DFT results

In experiments on ZnO (F-43m), the band gap is 3.27 eV (zinc blende). zinc-blende ZnO was studied in DFT-LDA, where its theoretical largest spacing between adjacent energy levels near the Fermi level equals 0.638 eV and its theoretical gap between the highest occupied and lowest unoccupied levels equals 0.638 eV.
A neutral oxygen monovacancy (next to 3 Sn and 1 Zn) in Sn2ZnO3 in Pmmn, orthorhombic (simulation box of 24 atoms) was studied in r²SCAN, where its theoretical largest spacing between adjacent energy levels near the Fermi level equals 0.468 eV and its theoretical gap between the highest occupied and lowest unoccupied levels equals 0.468 eV.
When bulk PdSn (B31, Pnma) is measured, the band gap is 0 eV (a metal, no gap). Within r2SCAN+rVV10, the (10-10) surface of PdSn in P6_3/mmc, hexagonal (thickness t = 3.5 Å) is found to have a theoretical E_gap of 0.00 eV.
Within r2SCAN+rVV10, a 2D form of HfZrS2Se2 in C2/m, monoclinic (1L nanosheet) is found to have a hole effective mass (harmonic mean over directions) of 0.230 mₑ.
Within GGA-PBEsol, Bi2S2Se in Immm is found to have a cell volume per atom of 29.4 Å³ per atom.
The (001) surface of Pd6Au2Ag in C2/m, monoclinic (thickness t = 7.9 Å) was studied in GGA-PBEsol, where its E_vac − EF equals 4.85 eV.
The (110) surface of PtPd2Cu in Cmcm (10.8 Å film) was studied in vdW-DF2, where its E_vac − EF equals 5.44 eV.
Within HSE, Hf2RuRh in Fm-3m is found to have a mean density of states in a window of roughly ±0.4 eV centred on EF of 0.611 states/eV per atom.